DFT results

Compound; System; Theory; Remark; Electronic reaction energy [eV]; Reaction free energy with each gas at 1 bar (200 °C) [eV]; Reaction free energy with each gas at 1 bar (300 °C) [eV]; Reaction free energy with each gas at 1 bar (400 °C) [eV]
reaction Mo(CH2CHCHCH2)3(g) + 3/2 (CH3)2NNH2(g) → Mo(s) + 3/2 CH3NCH2(g) + 21/4 C2H4(g) + 3/2 HCN(g); -; optB88-vdW//rev-vdW-DF2; this method missed its lab check, putting depositions too far uphill; 2.53; -2.76; -3.76; -4.74
the reaction Ru(dmpd)2(g) + 14 (CH3)2NNH2(g) → Ru(s) + 14 CH3NCH2(g) + 14 HCN(g) + 25 H2(g); dmpd: 2,4-dimethylpentadienyl; optB88-vdW//rev-vdW-DF2; this method missed its lab check, putting depositions too far uphill; 24.81; -8.69; -14.18; -19.75